Computed values

The etch step (*O)3Si(OH) + HF(g) → (*O)3SiF + H2O(g) (HF replacing OH, with a neighbouring group of the surface as the proton's relay) on OH-covered amorphous SiO2 (4.1 nm⁻²) (1.45 nm² cell, Si site starting with 1.60, 1.63, 1.64 and 1.64 Å bonds to O) was studied in ωB97M-V//r²SCAN+rVV10 (remark: not checked against measurements; one patch of a glass that a learned potential made; one site of one small amorphous model; the surface is metastable, as it has a lower form), where its pre-reaction adsorption energy, negative for a bound state equals -0.54 eV, its reaction energy at infinite separation of both reactants and products equals -0.30 eV, its energy of the adsorbed products relative to the separated reactants, before desorption equals -0.57 eV and its product desorption energy equals 0.27 eV.

The reaction GeH4(g) + Cl* → H* + GeH3Cl(g) (exchange with a surface group; the two bonds swap partners) at a surface Si atom on Si(001)-(2×1):Cl (slab model with a 2.36 nm² lateral cell) was studied in HSE06-D3(BJ)//r²SCAN+rVV10 (remark: not checked against measurements), where its adsorption energy prior to reaction, negative for binding equals -0.17 eV, its E_rxn (separated products vs. separated reactants) equals 0.28 eV, its E(adsorbed products) − E(separated reactants), before desorption equals 0.18 eV and its desorption energy of the gaseous product equals 0.10 eV.

Within rev-vdW-DF2//r²SCAN+rVV10, the etch step (*N)2SnF2 + H2O(g) → (*N)SnF2(OH) + *NH (H2O breaking the Sn-N back bond; once the site has reacted with 1 HF; Sn in place of the reacting Si atom; the site also has a dative bond to *NH2) on β-Si3N4(0001) (NH2: 6.0 nm⁻², NH: 6.0 nm⁻²) (simulation box with 1.50 nm² in-plane area) (remark: not checked against measurements) is found to have a pre-reaction adsorption energy (negative = favorable) of -0.58 eV and a product energy relative to the separated reactants of -0.36 eV.

Within HSE06-D3(BJ)//r²SCAN+rVV10, the reaction Ge-H* + HfCl4 → Ge-HfCl3* + HCl (ligand exchange on a hydrogen-ended surface) on Ge(100)-2×1 with both atoms of every dimer capped by a single H (slab model with a 1.28 nm² lateral cell) (remark: not checked against measurements) is found to have an adsorption energy prior to reaction, negative for binding of -0.79 eV, an E_rxn (separated products vs. separated reactants) of 0.86 eV, an E(adsorbed products) − E(separated reactants), before desorption of 0.44 eV and a desorption energy of the gaseous product of 0.42 eV.

The reaction H2S(g) → SH* + H* (dissociative adsorption; SH goes to the In atom and H to the P atom) at the two atoms of one dimer (bare In and bare P) on clean InP(001)-2×4 with mixed dimers (2.77 nm² cell) was studied in HSE06-D3(BJ)//r²SCAN+rVV10 (remark: not checked against measurements), where its adsorption energy prior to reaction, negative for binding equals -0.58 eV and its reaction energy from separated reactants to product equals -1.20 eV.

The reaction SiH2Cl2(g) → SiH2Cl* + Cl* (dissociative adsorption; SiH2Cl goes to the Si atom and Cl to the Ge atom) at neighbouring atoms of two dimers in one row (bare Si and bare Ge) on Si(001)-(2×1):H surface, apart from the reacting sites (slab model with a 2.36 nm² lateral cell) was studied in rev-vdW-DF2//r²SCAN+rVV10 (remark: not checked against measurements), where its adsorption energy prior to reaction, negative for binding equals -0.40 eV, its reaction energy from separated reactants to product equals -1.92 eV and its ΔE_rxn from the separated reactants to the product, at the most favourable site found equals -2.33 eV.

The reaction NH3(g) + CH3* → NH2* + CH4(g) (exchange with a surface group; the molecule's H atom bonds to the surface group's C atom, and the rest of the molecule stays on the surface) at a surface Ga atom on otherwise clean GaN(11-20) (a neighbouring N bears H, 1.14 nm² cell) was studied in rev-vdW-DF2//r²SCAN+rVV10 (remark: not checked against measurements), where its adsorption energy prior to reaction, negative for binding equals -1.62 eV and its E_rxn (separated products vs. separated reactants) equals 0.18 eV.

The reaction N-H* + AlMe2(OiPr) → N-AlMe(OiPr)* + CH4 (first ligand exchange) on AlN(10-10), with one NH2 on each top Al and one H on each top N (0.93 nm² cell) was studied in HSE06-D3(BJ)//r²SCAN+rVV10 (remark: not checked against measurements), where its adsorption energy prior to reaction, negative for binding equals -1.85 eV and its reaction energy at the most stable site found, from separated reactants to separated products equals -3.07 eV.

Within RPBE//r²SCAN+rVV10, the reaction O-Hf(C5H5)(NMe2)2* + H2O → O-Hf(C5H5)(NMe2)(OH)* + HNMe2 (co-reactant's ligand exchange; following O-H* + HfCp(NMe2)3 → O-Hf(C5H5)(NMe2)2* + HNMe2; the grafted Hf is bonded to two O of the surface) on hydroxylated monoclinic ZrO2(-111), with 4.5 bridging OH per nm² (1.33 nm² cell) (remark: not checked against measurements) is found to have an adsorption energy prior to reaction, negative for binding of -0.60 eV, an E_rxn (separated products vs. separated reactants) of -0.63 eV, a reaction energy at the most stable site found, from separated reactants to separated products of -1.91 eV, an E(adsorbed products) − E(separated reactants), before desorption of -0.54 eV and a desorption energy of the gaseous product of -0.09 eV.

Within rev-vdW-DF2//r²SCAN+rVV10, the reaction CH3Cl(g) → CH3* + Cl* (dissociative adsorption; CH3 goes to the Si atom and Cl to the C atom) at an atom of a step's edge and the lower terrace's nearest (bare Si and bare C) on 4H-SiC(000-1) with bilayer-height steps and H termination away from the reaction site (slab model with a 2.62 nm² lateral cell) (remark: not checked against measurements) is found to have an adsorption energy prior to reaction, negative for binding of -0.76 eV, a reaction energy from separated reactants to product of -2.54 eV and a ΔE_rxn from the separated reactants to the product, at the most favourable site found of -3.64 eV.